Computed values

r²SCAN+rVV10 predicts that monoclinic Ga2ZrBr4Cl2 [C2/m] has an n-type DOS effective mass of 1.7 m₀, an effective density of states in the conduction band at 300 K of 5.5e+19 cm⁻³, a gap to the next-higher conduction band of 0.23 eV, a mh* of 1.4 m₀, a hole density-of-states effective mass of 2.6 m₀ and a VB effective density of states at 300 K of 1e+20 cm⁻³.
DFT-r2SCAN predicts that tetragonal Ba2YO3F [P4/nmm] has an n-type DOS effective mass of 0.86 m₀, an effective density of states in the conduction band at 300 K of 2e+19 cm⁻³, a gap to the next-higher conduction band of 0.39 eV, a mh* of 1.5 m₀, a hole density-of-states effective mass of 4.2 m₀ and a VB effective density of states at 300 K of 2.2e+20 cm⁻³.